First-principles data

With r²SCAN, we obtain for tetragonal Sr2NiAuN [P4/mmm, No. 123] a shortest Ni–N bond length of 1.79 Å, a shortest Sr–N bond length of 2.69 Å and a shortest Sr–Au bond length of 3.23 Å. With r²SCAN, we obtain for hexagonal Ce3ZnAlS7 [P63, No. 173] a shortest Al–S bond length of 2.23 Å, a shortest Zn–S bond length of 2.24 Å and a shortest Ce–S bond length of 2.84 Å. With r²SCAN, we obtain for monoclinic Sc4GeSbTe2 [P2/m, No. 10] a shortest Sc–Ge bond length of 2.73 Å, a shortest Sc–Sb bond length of 2.87 Å and a shortest Sc–Te bond length of 2.95 Å. With r²SCAN, we obtain for hexagonal Sc3PdAu2In3 [P-62m, No. 189] a shortest Pd–In bond length of 2.71 Å, a shortest Au–In bond length of 2.84 Å and a shortest Sc–Au bond length of 2.94 Å. Calculations on La5Mn2B6 [R-3m] with r²SCAN yield a closest B–B contact distance of 1.83 Å, a shortest Mn–B bond length of 2.21 Å, a shortest La–B bond length of 2.81 Å and a shortest La–Mn bond length of 3.19 Å. Calculations on triclinic Sr2B2S5 [P1, No. 1] with r2SCAN+rVV10 yield a shortest B–S bond length of 1.79 Å and a shortest Sr–S bond length of 2.95 Å. With r2SCAN+U+rVV10, we obtain for Cs2LiNiCl6 [P-3m1] a shortest Ni–Cl bond length of 2.35 Å, a shortest Li–Cl bond length of 2.50 Å and a shortest Cs–Cl bond length of 3.52 Å. With r²SCAN, we obtain for Mg4Zn3Sn [P4/mmm] a shortest Mg–Zn bond length of 2.84 Å and a shortest Mg–Sn bond length of 3.06 Å.